Task: estimate the B3LYP result for sulfur(IV) oxide [P2₁2₁2₁].
Answer: computed smallest valence-to-conduction band gap at the same k-point 4.764 eV

Q: What does DFT-HSE06 give for BSi2P [I-42d] (at 12 GPa)?
A: The computed smallest valence-to-conduction band gap at the same k-point is 0.865 eV.

Task: estimate the r2SCAN+rVV10 result for ordered In₀.₆Al₀.₄P₀.₈Sb₀.₂ [R3m] (+3% equibiaxial strain in (0001)) (remark: doubtful: the gap is so narrow that the bands may be crossed or inverted).
Answer: computed smallest valence-to-conduction band gap at the same k-point 0.107 eV

Task: estimate the GW (G0W0 from r2SCAN) result for Al2PSb [R3m] (at 1 GPa).
Answer: computed smallest valence-to-conduction band gap at the same k-point 1.385 eV

Task: estimate the DFT-HSE06 result for ordered Mg₀.₅Hg₀.₅Se [I4̄2d] (-1% strain applied along the [001] axis).
Answer: computed smallest valence-to-conduction band gap at the same k-point 1.622 eV, strain energy per atom 0.241 meV atom⁻¹ and uniaxial tensile stress (negative in compression) -0.272 GPa

Task: estimate the DFT-HSE06 result for Cs₄KCuO₂Te [P4/mmm].
Answer: computed smallest valence-to-conduction band gap at the same k-point 2.024 eV

Task: estimate the DFT-HSE06 result for TiSi4C5 [I-4] (+3.6% biaxial strain in the (001) plane).
Answer: computed smallest valence-to-conduction band gap at the same k-point 2.959 eV

Q: What does DFT-HSE06 give for ordered Mg₀.₅Cd₀.₂₅Zn₀.₂₅O [Cm]?
A: The computed smallest valence-to-conduction band gap at the same k-point is 2.967 eV.